compound & symmetry & case & theory & result \\
\hline
InVO4 & Cmcm & wavelength: 190, thickness: 2000, diameter: 50, bias: 3, gap: HSE06, bands: semilocal & AMSET (on r2SCAN's bands) & mobility of electrons in the photodiode 3.8 cm²/(V s); mobility of holes in the photodiode 8.2 cm²/(V s) \\
rhombohedral Sc$_4$S & R$\bar{3}$m, no. 166 & - & DFT (r2SCAN) & shear modulus 36 GPa; Young's modulus 92 GPa \\
Ba3Ge2As4 & P21/c & - & r2SCAN, of the electrons alone, at long wavelengths & birefringence 0.284; refractive index 3.199 \\
monoclinic Fe$_3$Ir$_8$ & C2/m, no. 12 & - & r2SCAN, with independent particles & film's extinction coefficient k at 365 nm 4.06; film's refractive index n at 365 nm 2.17 \\
cubic ordered HgTe$_{0.75}$S$_{0.25}$(100) surface & P$\bar{4}$3m, no. 215 & - & DFT (r2SCAN) & surface energy 0.11 J/m2 \\
orthorhombic AgPtAsS$_2$ & Cmc2$_1$, no. 36 & - & r2SCAN+rVV10 & energy of formation -0.37 eV/atom \\
rhombohedral CaZrN$_2$ & R$\bar{3}$m, no. 166 & - & evGW0 from r2SCAN & least direct gap by evGW0 2.26 eV \\
trigonal ordered Ge$_{0.75}$Si$_{0.25}$O$_2$ & P3$_2$21, no. 154 & - & DFT (r2SCAN) & electronic permittivity by r2SCAN 2.79 \\